[PBEsol ΔSCF on r2SCAN+rVV10 geometries] bare (0001)-oriented β-Si3N4 surface, Cl atom (bonded to Si of the surface) of reacted SiHCl3 (split into Cl2HSi (on N and Si) and Cl (on Si)), θ = 0.67 nm⁻² (remark: not checked against measurements; the surface is metastable, as it has a lower form; other products may be lower): Cl 2p3/2 XPS chemical shift referenced to the Cl atom bonded to Si in the free SiHCl3 molecule = -1.52 eV
[r2SCAN ΔSCF on r2SCAN+rVV10 geometries] Si(111), with one OH on each top Si atom, Cl atom (no bond to the surface; accepting 3 H bonds from O) of reacted ZrCl4 (split into Cl3Zr (on O) and Cl (with no bond to the surface)), coverage 0.87 per nm² (remark: not checked against measurements; an idealized termination; other products may be lower): Cl 2p3/2 XPS chemical shift referenced to the Cl atom bonded to Zr in the free ZrCl4 molecule = -3.91 eV, initial-state contribution to the chlorine 2p3/2 chemical shift from chlorine bonded to zirconium in ZrCl4 vapour = -2.57 eV, Cl 2p3/2 core-level shift minus its initial-state part, relative to Cl bonded to Zr in gas-phase ZrCl4 = -1.34 eV
[PBEsol ΔSCF on r2SCAN+rVV10 geometries] bare m-ZrO2(-111) surface, Cl atom (bonded to Ta; Cl-Ta 2.32 Å) of intact adsorbed TaCl5, θ = 0.75 nm⁻² (remark: not checked against measurements): Cl 2p3/2 BE shift from the 5-atom average of Cl bonded to Ta in gas-phase TaCl5 = -2.31 eV
[HSE06 ΔSCF on r2SCAN+rVV10 geometries] bare α-Al2O3(0001), Cl atom (bonded to Al of the surface; one of 2 alike) of reacted WOCl4 (split into Cl2OW (on Al and O) and 2 × Cl (on Al)), coverage 0.73 per nm² (remark: not checked against measurements; other products may be lower): Cl 2p3/2 XPS chemical shift referenced to the Cl atom bonded to W in the free WOCl4 molecule = -3.10 eV
[r2SCAN ΔSCF on r2SCAN+rVV10 geometries] bare Rh(111), Cl atom (in Cl4Nb; bonded to Nb, and to Rh of the surface; one of 3 alike) of reacted NbCl5 (split into Cl4Nb (on Rh) and Cl (on Rh)), coverage 1.01 per nm² (remark: not checked against measurements; other products may be lower): ΔE_B(Cl 2p3/2) + Φ(adsorbate-free surface), relative to the average over 5 Cl bonded to Nb in gaseous NbCl5 = -2.22 eV, initial-state part of the Cl 2p3/2 shift (relative to Cl bonded to Nb in gaseous NbCl5, a mean over 5 such atoms, after adding the adsorbate-free surface's work function) = 0.17 eV, final-state (screening) part of the Cl 2p3/2 shift (relative to Cl bonded to Nb in gaseous NbCl5, a mean over 5 such atoms, after adding the adsorbate-free surface's work function) = -2.39 eV
[r2SCAN ΔSCF on r2SCAN+rVV10 geometries] (0001)-oriented hexagonal La2O3 with a hydroxylated surface carrying 10.0 OH sites per nm², Cl atom (bonded to Hf; accepting an H bond from O) of intact adsorbed HfCl4, θ = 0.83 nm⁻² (remark: not checked against measurements; one of several forms of this termination; the surface is metastable, as it has a lower form; a bond of the surface opens; a little less sure, as it converged slowly): Cl 2p3/2 XPS chemical shift referenced to the Cl atom bonded to Hf in the free HfCl4 molecule = -3.85 eV, Cl 2p3/2 core-level shift minus its initial-state part, relative to Cl bonded to Hf in gas-phase HfCl4 = -1.06 eV
[HSE06 ΔSCF on r2SCAN+rVV10 geometries] bare m-HfO2(001) surface, Cl atom (bonded to Zr) of intact adsorbed ZrCl4, θ = 0.95 nm⁻² (remark: not checked against measurements; the surface is metastable, as it has a lower form; partly dissociated, with a bond stretched by over 18%; a bond of the surface opens): Cl 2p3/2 XPS chemical shift referenced to the Cl atom bonded to Zr in the free ZrCl4 molecule = -2.30 eV
[r2SCAN ΔSCF on r2SCAN+rVV10 geometries] clean Si0.5Ge0.5(100)-p(2×2) with buckled dimers, Cl atom (bonded to Si of the surface) of reacted SiCl4 (split into Cl3Si (on Ge) and Cl (on Si)), θ = 0.82 nm⁻² (remark: not checked against measurements; one random arrangement of the alloy; other products may be lower): Cl 2p3/2 XPS chemical shift referenced to the Cl atom bonded to Si in the free SiCl4 molecule = -2.83 eV, initial-state contribution to the chlorine 2p3/2 chemical shift from chlorine bonded to silicon in SiCl4 vapour = -0.63 eV, Cl 2p3/2 core-level shift minus its initial-state part, relative to Cl bonded to Si in gas-phase SiCl4 = -2.20 eV
[r2SCAN ΔSCF on r2SCAN+rVV10 geometries] AlN(0001) with 3/4 ML of F (1 ML = one per top-layer Al atom), Cl atom (bonded to B, and to Al of the surface; one of 2 alike) of intact adsorbed BCl3, θ = 1.00 nm⁻² (remark: not checked against measurements; the slab has an unscreened polarization field; a bond of the surface opens): Cl 2p3/2 XPS chemical shift referenced to the Cl atom bonded to B in the free BCl3 molecule = -0.29 eV, initial-state contribution to the chlorine 2p3/2 chemical shift from chlorine bonded to boron in BCl3 vapour = 1.23 eV, Cl 2p3/2 core-level shift minus its initial-state part, relative to Cl bonded to B in gas-phase BCl3 = -1.52 eV
[r2SCAN ΔSCF on r2SCAN+rVV10 geometries] pristine Mo(110), Cl atom (bonded to Si) of intact adsorbed SiH3Cl, θ = 0.89 nm⁻² (remark: not checked against measurements; at best metastable, as a reacted form is lower): ΔBE(Cl 2p3/2) vs. Cl bonded to Si in SiH3Cl(g) (adsorbate-free surface work function Φ added) = -2.28 eV, Cl 2p3/2 BE shift, initial-state part (adsorbate-free surface WF added, reference: Cl bonded to Si in gas-phase SiH3Cl) = 0.15 eV, electronic relaxation part of the work-function-corrected chlorine 2p3/2 XPS shift vs. Cl attached to Si in SiH3Cl vapour (Φ of the adsorbate-free surface added) = -2.43 eV
[RPBE ΔSCF on r2SCAN+rVV10 geometries] bare cubic TaN(100), distorted, Cl atom (bonded to Ta of the surface; one of 3 alike) of reacted PCl3 (split into P (on N and Ta) and 3 × Cl (on Ta)), coverage 0.65 per nm² (remark: not checked against measurements; the thin slab distorts; the surface is metastable, as it has a lower form; the slab is probably too thin, so it may be 0.4 eV off; other products may be lower): ΔBE(Cl 2p3/2) vs. Cl bonded to P in PCl3(g) (adsorbate-free surface work function Φ added) = -4.90 eV
[RPBE ΔSCF on r2SCAN+rVV10 geometries] bare Cu(111), Cl atom (bonded to W, and to 2 Cu of the surface; one of 2 alike) of intact adsorbed WCl5, coverage 1.14 per nm² (remark: not checked against measurements; may be in another magnetic state): ΔBE(Cl 2p3/2) vs. Cl bonded to H in HCl(g) (adsorbate-free surface work function Φ added) = -4.54 eV
[r2SCAN ΔSCF on r2SCAN+rVV10 geometries] bare, unpassivated (10-10) GaN, Cl atom (in Cl4Si2; bonded to Si, and to Ga of the surface; one of 2 alike) of reacted Si2Cl6 (split into Cl4Si2 (on Ga and N) and 2 × Cl (on Ga)), θ = 1.01 nm⁻² (remark: not checked against measurements; other products may be lower): Cl 2p3/2 XPS chemical shift referenced to the Cl atom bonded to Si in the free Si2Cl6 molecule = -1.16 eV, initial-state contribution to the chlorine 2p3/2 chemical shift from chlorine bonded to silicon in Si2Cl6 vapour = 0.50 eV, Cl 2p3/2 core-level shift minus its initial-state part, relative to Cl bonded to Si in gas-phase Si2Cl6 = -1.66 eV
[r2SCAN ΔSCF on r2SCAN+rVV10 geometries] wurtzite ZnO(10-10) face after fluorination to 11.9 F atoms per nm², Cl atom (in Cl2HSi; bonded to Si; Cl-Si 2.07 Å) of reacted SiHCl3 (split into Cl2HSi (on O) and Cl (on Zn)), θ = 0.75 nm⁻² (remark: not checked against measurements; the surface is metastable, as it has a lower form; other products may be lower): Cl 2p3/2 XPS chemical shift referenced to the Cl atom bonded to Si in the free SiHCl3 molecule = 0.38 eV, initial-state contribution to the chlorine 2p3/2 chemical shift from chlorine bonded to silicon in SiHCl3 vapour = 1.66 eV, Cl 2p3/2 core-level shift minus its initial-state part, relative to Cl bonded to Si in gas-phase SiHCl3 = -1.28 eV
[r2SCAN ΔSCF on r2SCAN+rVV10 geometries] bare Ta(110), Cl atom (bonded to 4 Ta of the surface) of reacted MoCl5 (split into Mo (on Ta) and 5 × Cl (on Ta)), coverage 0.81 per nm² (remark: not checked against measurements; other products may be lower): ΔBE(Cl 2p3/2) vs. Cl bonded to H in HCl(g) (adsorbate-free surface work function Φ added) = -2.65 eV, Cl 2p3/2 BE shift, initial-state part (adsorbate-free surface WF added, reference: Cl bonded to H in gas-phase HCl) = 1.66 eV, electronic relaxation part of the work-function-corrected chlorine 2p3/2 XPS shift vs. Cl attached to H in HCl vapour (Φ of the adsorbate-free surface added) = -4.31 eV
[r2SCAN ΔSCF on r2SCAN+rVV10 geometries] bare Ge(100), with buckled dimers (p(2×2)), Cl atom (bonded to Al, and to Ge of the surface) of intact adsorbed AlMe2Cl, coverage 0.78 per nm² (remark: not checked against measurements; at best metastable, as a reacted form is lower): ΔE_B(Cl 2p3/2) relative to gaseous Me2AlCl, Cl bonded to Al = -1.52 eV, initial-state part of the Cl 2p3/2 shift (relative to Cl bonded to Al in gaseous AlMe2Cl) = 1.01 eV, final-state (screening) part of the Cl 2p3/2 shift (relative to Cl bonded to Al in gaseous AlMe2Cl) = -2.53 eV
[HSE06 ΔSCF on r2SCAN+rVV10 geometries] α-cristobalite SiO2(101) with 4.9 single silanols per nm², Cl atom (in Cl3HMoO2; bonded to Mo) of the adsorbed product of the step O-MoCl4* + H2O2 → O-MoCl3(OOH)* + HCl (earlier: MoCl5 binds at O-H and loses Cl as HCl), coverage 0.61 per nm² (remark: not checked against measurements; the product may have lower forms): Cl 2p3/2 XPS chemical shift referenced to the Cl atom bonded to H in the free HCl molecule = -2.38 eV
[r2SCAN ΔSCF on r2SCAN+rVV10 geometries] hydroxylated anatase TiO2(001), with 4.7 terminal OH per nm², Cl atom (bonded to Mo; accepting an H bond from O; one of 4 alike) of intact adsorbed MoOCl4, coverage 0.78 per nm² (remark: not checked against measurements; the real surface's full reconstruction is left out): Cl 2p3/2 XPS chemical shift referenced to the Cl atom bonded to Mo in the free MoOCl4 molecule = -1.39 eV, initial-state contribution to the chlorine 2p3/2 chemical shift from chlorine bonded to molybdenum in MoOCl4 vapour = -0.29 eV, Cl 2p3/2 core-level shift minus its initial-state part, relative to Cl bonded to Mo in gas-phase MoOCl4 = -1.10 eV
[RPBE ΔSCF on r2SCAN+rVV10 geometries] pristine Ti(0001), Cl atom (bonded to 3 Ti of the surface) of reacted SiMe3Cl (split into C3H7Si (on Ti), 2 × H (on Ti) and Cl (on Ti)), θ = 0.84 nm⁻² (remark: not checked against measurements; other products may be lower): core-level Cl 2p3/2 binding-energy shift (relative to Cl bonded to Si in gaseous SiMe3Cl, after adding the adsorbate-free surface's work function) = -1.38 eV
[PBEsol ΔSCF on r2SCAN+rVV10 geometries] pristine Ir(111), Cl atom (bonded to 3 Ir of the surface) of the adsorbed product of the step TaCl5 → TaCl4* + Cl*, θ = 0.98 nm⁻² (remark: not checked against measurements; the product may have lower forms): ΔE_B(Cl 2p3/2) + Φ(adsorbate-free surface), relative to the average over 5 Cl bonded to Ta in gaseous TaCl5 = -1.47 eV